We ran r²SCAN on thortveitite-type Ca2As2O7 in C2/m and found that its magnetization M is 0.00 μB per atom.

We ran r²SCAN on CaMgO2 in Pmmn and found that its K0 is 136 GPa.

We ran diffusion Monte Carlo on cohesion (with LDA's fixed nodes, against r²SCAN) on BaY2Si2O7F2 in P-1, no. 2 and found that its change in cohesive energy on going from DFT to diffusion QMC is 0.01 eV/atom.

We ran HSE on CaSb2F8 in C2/m, no. 12 and found that its calculated smallest direct band-gap energy Eg,dir is 5.98 eV.